At the r²SCAN+SOC level, the (100) Au3AgSn2 surface (Cmcm) (12.0 Å film) shows a density of states within about 0.2 eV of the Fermi level of 0.302 states/eV per atom.

At the HSE12s level, BaZnSn2 (Cmcm) shows a density of states within about 0.2 eV of the Fermi level of 0.250 states/eV per atom.